DFT results

With r2SCAN, we obtain for moncheite (PtTe2) (ε_[11-20] = +0.5%, uniaxial) an a of 4.047 Å, a c of 5.498 Å, a calculated density of 9.559 g cm⁻³, a mean nearest-neighbor separation of 2.705 Å, a d_min(Pt–first shell) of 2.705 Å and a maximum distance from Pt to its first-shell neighbors of 2.710 Å. In experiments on unstrained PtTe2 (Cd(OH)2 type, P-3m1), a = 4.026, c = 5.221 Å (293 K, X-ray powder diffraction). In experiments on unstrained PtTe2 (moncheite, P-3m1), the density is 10.16 g/cm³. With vdW-DF-cx, we obtain for AlGa3P3Sb (space group #160) (in the Ga3AlP3As lattice) (remark: doubtful: the gap is so narrow that the bands may be crossed or inverted) a computed energy band gap of 0.07 eV.